GaN, pair made of a Mn substitutional on Ga and an interstitial H atom, charge +1, spin 2, about Cs symmetry, nucleus: Ga with 4 N at 1.94 to 2.02 Å, 4.45 Å from the atom with the most spin by DFT-HSE06 → ⁶⁹Ga nuclear quadrupole coupling eQV_zz/h 18.5 MHz, electric field gradient asymmetry parameter 0.04, atomic spin population (Voronoi partitioning) 0.014 electrons, l = 0 projected spin population in the atom's PAW sphere 0.004 electrons, local p-channel spin population (PAW-sphere projection) 0.010 electrons, d-orbital spin population in the atom's PAW sphere 0.001 electrons
β-Ga₂O₃ [C2/m, No. 12], pair made of a Cl substitutional on O and a Zn substitutional on Ga, charge +1, spin 1/2, on the Ga site with 4 O at a mean 1.84 Å and the O site with 3 Ga at a mean 1.91 Å, about C1 symmetry, nucleus: Ga with 6 O at 1.92 to 2.08 Å, 2.01 Å from the atom with the most spin by DFT-HSE06 → ⁶⁹Ga nuclear quadrupole coupling eQV_zz/h 10.5 MHz, electric field gradient asymmetry parameter 0.70, atomic spin population (Voronoi partitioning) -0.005 electrons, l = 0 projected spin population in the atom's PAW sphere -0.003 electrons, local p-channel spin population (PAW-sphere projection) -0.005 electrons